DFT results

CoAl2(001) (P2/m) (19.0 Å thick film) was studied in LDA, where its electronic DOS in a window of about ±0.2 eV centered on the Fermi energy equals 0.591 states/eV per atom.
Nb2Mo3(100) (C2/m) (19.4 Å thick film) was studied in r²SCAN+rVV10, where its electronic DOS in a window of about ±0.2 eV centered on the Fermi energy equals 0.608 states/eV per atom.
The (010) surface of WIrO4 (Cmmm) (13.5 Å film) was studied in WC, where its electronic DOS in a window of about ±0.2 eV centered on the Fermi energy equals 0.366 states/eV per atom.
Within LDA, HfZrC(100) (Pmn21) (5.0 Å thick film) is found to have an electronic DOS in a window of about ±0.2 eV centered on the Fermi energy of 0.776 states/eV per atom.
CdZn (P-6m2) was studied in r²SCAN, where its electronic DOS in a window of about ±0.2 eV centered on the Fermi energy equals 0.284 states/eV per atom and its average Fermi velocity equals 12.45 10⁵ m/s.
CsSi(001) (Cmcm) (5.8 Å thick film) was studied in PBEsol, where its electronic DOS in a window of about ±0.2 eV centered on the Fermi energy equals 1.023 states/eV per atom.
Within r²SCAN, the (111) surface of IrSi2 (Fm-3m) (6.6 Å film) is found to have an electronic DOS in a window of about ±0.2 eV centered on the Fermi energy of 0.476 states/eV per atom.
A slab cut parallel to the (001) plane of NbH (thickness ~8 Å, Br replacing the outermost H atoms) was studied in PBEsol, where its electronic DOS in a window of about ±0.2 eV centered on the Fermi energy equals 1.106 states/eV per atom.